DFT results

α′-V₂NaO₅; r2SCAN+U; calculated density: 3.50 g cm⁻³; energy above the lowest-energy combination of other phases: -8 meV atom⁻¹; vs lab value: V2NaO5 (α', Pmn21): density 3.42 g/cm³ (directly measured density)
Ti₃Zr₃B₂S₄ (No. 187); r2SCAN meta-GGA; calculated density: 5.08 g cm⁻³; cohesive energy of the solid: 6.05 eV per atom; DOS(EF): 0.329 per eV per atom
Ir₃V (No. 194); DFT (PBE); calculated density: 18.51 g cm⁻³; energy above the lowest-energy combination of other phases: 22 meV atom⁻¹; cohesive energy of the solid: 7.33 eV per atom; DOS(EF): 0.47 per eV per atom
BaP₂N₄ (No. 189); r2SCAN meta-GGA; calculated density: 4.59 g cm⁻³; energy above the lowest-energy combination of other phases: 7 meV atom⁻¹; cohesive energy of the solid: 5.03 eV per atom
PdYBr₆ (No. 2); r2SCAN+rVV10; calculated density: 4.94 g cm⁻³; energy above the lowest-energy combination of other phases: 110 meV atom⁻¹; cohesive energy of the solid: 3.34 eV per atom
CsCl-type thallous bromide; r2SCAN+rVV10; calculated density: 7.68 g cm⁻³; cohesive energy of the solid: 2.87 eV per atom; vs lab value: density 7.54 g/cm³ (single crystal, 240 K), cohesive energy 111.5 kcal/mol (experimental atomization energy per formula unit)
WZnCa₂O₆ (No. 14); r2SCAN meta-GGA; calculated density: 6.07 g cm⁻³; energy above the lowest-energy combination of other phases: 16 meV atom⁻¹; cohesive energy of the solid: 5.77 eV per atom
Cd₂SiS₄ (No. 82); r2SCAN meta-GGA; calculated density: 3.89 g cm⁻³; cohesive energy of the solid: 3.44 eV per atom
ScTl₅O₄ (No. 13); r2SCAN+rVV10; calculated density: 9.38 g cm⁻³; energy above the lowest-energy combination of other phases: 68 meV atom⁻¹; cohesive energy of the solid: 4.16 eV per atom
delafossite copper scandium oxide (No. 166); DFT (PBE); calculated density: 4.48 g cm⁻³; energy above the lowest-energy combination of other phases: -3 meV atom⁻¹; cohesive energy of the solid: 5.84 eV per atom
ZnCdLa₄O₆S₂ (No. 119); r2SCAN meta-GGA; calculated density: 5.97 g cm⁻³; energy above the lowest-energy combination of other phases: 49 meV atom⁻¹; cohesive energy of the solid: 5.80 eV per atom
Sr2UTe3 (C2/m); DFT (PBE); calculated density: 6.29 g cm⁻³; energy above the lowest-energy combination of other phases: 129 meV atom⁻¹; cohesive energy of the solid: 4.01 eV per atom; DOS(EF): 0.74 per eV per atom
Sc2IrPt2Ge2 (Pbam), no spin; r2SCAN meta-GGA; calculated density: 11.66 g cm⁻³; cohesive energy of the solid: 5.95 eV per atom; DOS(EF): 0.28 per eV per atom
AuRbI₂ (No. 205); r2SCAN+rVV10; calculated density: 5.27 g cm⁻³; energy above the lowest-energy combination of other phases: 57 meV atom⁻¹; cohesive energy of the solid: 2.73 eV per atom
PbRuCe (No. 129); r2SCAN meta-GGA; calculated density: 10.20 g cm⁻³; energy above the lowest-energy combination of other phases: 25 meV atom⁻¹; cohesive energy of the solid: 4.86 eV per atom; DOS(EF): 0.49 per eV per atom
NbBO₄ (No. 141); r2SCAN+rVV10; calculated density: 5.26 g cm⁻³; energy above the lowest-energy combination of other phases: -73 meV atom⁻¹; cohesive energy of the solid: 6.94 eV per atom; vs lab value: density 5.27 g/cm³ (zircon type, X-ray density)
BiSnK (No. 186); r2SCAN+rVV10; calculated density: 5.37 g cm⁻³; energy above the lowest-energy combination of other phases: -6 meV atom⁻¹; cohesive energy of the solid: 2.64 eV per atom; DOS(EF): 0.00 per eV per atom
kesterite-type copper zinc tin sulfide; r2SCAN meta-GGA; calculated density: 4.60 g cm⁻³; energy above the lowest-energy combination of other phases: 1 meV atom⁻¹; cohesive energy of the solid: 3.62 eV per atom; vs lab value: density 4.56 g/cm³ (kesterite)
Pb₂KCsF₆ (No. 121); r2SCAN meta-GGA; calculated density: 5.55 g cm⁻³; cohesive energy of the solid: 3.92 eV per atom
strontium pernitride (No. 139); DFT (PBE); calculated density: 4.13 g cm⁻³; energy above the lowest-energy combination of other phases: 9 meV atom⁻¹; cohesive energy of the solid: 4.53 eV per atom; DOS(EF): 0.51 per eV per atom
layered perovskite Ti₃La₂Na₂O₁₀; DFT (PBE); calculated density: 4.83 g cm⁻³; energy above the lowest-energy combination of other phases: 10 meV atom⁻¹; cohesive energy of the solid: 6.40 eV per atom
PtYb₂ (No. 70); DFT (PBE); calculated density: 11.93 g cm⁻³; energy above the lowest-energy combination of other phases: 79 meV atom⁻¹; cohesive energy of the solid: 3.78 eV per atom; DOS(EF): 0.94 per eV per atom
Ra₂P₂PoS₅ (No. 2); r2SCAN+D4; calculated density: 5.03 g cm⁻³
CuSr₂F₆ (No. 64); r2SCAN+rVV10; calculated density: 4.43 g cm⁻³; energy above the lowest-energy combination of other phases: 3 meV atom⁻¹; cohesive energy of the solid: 4.96 eV per atom; vs lab value: CuSr2F6 (P-4b2): density 4.36 g/cm³ (X-ray density, X-ray powder diffraction)